a-SiO2 with 4.1 OH/nm², reaction O-H* + O-WCl5* → (O)2WCl4* + HCl (later ligand exchange; following O-H* + WCl6 → O-WCl5* + HCl; the grafted W is bonded to one O of the surface), in-plane supercell area 1.45 nm² / transition-state theory on r2SCAN+rVV10 (remark: this method missed its lab check on barriers; may be largely strain; one patch of a glass that a learned potential made) / log₁₀ of the first-order rate constant for barrier crossing at 100 °C, in s⁻¹: -12.3 / log₁₀ of the first-order rate constant for barrier crossing at 200 °C, in s⁻¹: -7.2 / log₁₀ of the first-order rate constant for barrier crossing at 300 °C, in s⁻¹: -3.8 / log₁₀ of the first-order rate constant for barrier crossing at 400 °C, in s⁻¹: -1.5
glassy Al2SiO5, one Kr atom, at rest in the lowest-energy site of one cell, centered 2.47 Å from the nearest atom of the pristine glass, shortest contact Kr–O 2.85 Å / r2SCAN+rVV10 (remark: a learned potential made the glass; bonds of the glass change; counted from a lower form of the glass) / atoms-in-molecules (AIM) charge on krypton: 0.01 e / maximum displacement d_max of any glass atom: 0.67 Å / strain energy E_strain of the host glass: 0.42 eV
ZnTe in F-43m, Pb on Zn's site / HSE06 (remark: a further charge may be stable) / lower end of the stable charge-state range: 0.00 e
interstitial O near the interface of amorphous HfO2 on amorphous InGa3Zn2O8, 0.0 Å into the amorphous HfO2 from interface 2, bonded to 2 O at charge +2, bonded to 2 Hf + 1 In + 1 Zn at charge -2 / HISS (remark: one site in one model; includes a wider rearrangement of the stack; the defect moves or rebonds away from this site; not converged with the cell's size; its depth differs with its charge; the same calculation in HSE06 missed its lab check) / U_eff = E(q+1) + E(q−1) − 2E(q) at q = 0: 0.95 eV
gas-phase protolysis WH2Cp2 + PH3 → WH2(PH2)Cp + CpH / r2SCAN-D4//ωB97X-D3(BJ) (remark: the same calculation in ωB97M-V missed its lab check on transition metals' reaction enthalpies) / reaction enthalpy ΔHr (298 K): 231.6 kJ mol⁻¹
one F atom replacing one O atom in amorphous In-Ga-Zn oxide (In:Ga:Zn atomic ratio 2:3:1), in place of an O atom that had two Ga neighbors at 1.86 and 1.87 Å and one In neighbor at 2.30 Å / HSE06 (relaxed in HSE06) (remark: a learned potential made the glass; not checked against measurements; one site in one model; includes a lasting rearrangement of the glass) / Fermi level, counted upwards from the conduction band minimum, at which the ion takes two electrons and parts into a neutral O vacancy and a distant ion (charge +1): 0.61 eV
reaction Ti(CH3)2Cp2* → Ti(CH3)2(Cp)* + (Cp)* on Si-terminated C49-TiSi2(021) (axes a < c < b) / RPBE//rev-vdW-DF2 (remark: the path may rise further; the barrier may be far too high, as the path may not begin at the reactant's lowest pose; only an estimate, as no saddle converged) / activation energy from the adsorbed reactant: 1.58 eV / apparent activation energy relative to the gas-phase reactant: 1.58 eV
SiO2 film on the Si(110) substrate, Si atom (bonded to 1 F at 1.57 Å and 3 O at 1.58 to 1.61 Å; bonded to the added F; 4.3 Å into the amorphous SiO2 from the interface) at a Si dangling bond (backed by three O) with added F (charge 0; 4.6 Å into the amorphous SiO2 from the interface) in a stack / HSE06 ΔSCF (remark: atoms' shifts narrowly missed their lab check; one small model of the interface; the frozen core made Si's shifts 12% too large in test molecules; includes this model's interface dipole) / binding-energy shift of the Si 2p photoemission line from its mean position in the defect-free Si interior: 4.02 eV